formula, symmetry, theory, long-wavelength limit of the optical refractive index n∞, electronic dielectric constant, n(589 nm), optical birefringence (λ → ∞), birefringence (λ = 589 nm), Abbe number Vd
MgCoP₂O₇ (magnesium cobalt pyrophosphate), "P2₁/c, No. 14", r2SCAN+U shifted to the HSE06 gap, 1.65, 2.74, 1.67, 0.021, 0.021, 71